Computed values

1. hexagonal tantalum nitride (TaN) in P$\bar{6}$2m, hexagonal, F in an interstitial position, under 1 bar of F2, if no compound forms: PBEsol on rescaled r2SCAN geometries (remark: not checked against measurements; beyond the dilute limit, so only a formal value) log10 of the equilibrium concentration of dissolved F in atoms per host atom at 100 °C 4.9, log10 of the equilibrium concentration of dissolved F in atoms per host atom at 400 °C 0.5, log10 of the equilibrium concentration of dissolved F in atoms per host atom at 800 °C -1.6